First-principles data

Q: What does r2SCAN+rVV10 give for a free-standing (101) slab of tetragonal (P42/nmc) HfO<sub>2</sub> with 5 cation layers (indexed on a 3.6 × 3.6 × 5.2 Å cell, in-plane lattice relaxed, with areas as cut, bare) (remark: not checked against measurements)?
A: The E(parent bulk) − E(monoclinic P21/c bulk) is 127.8 meV per cation.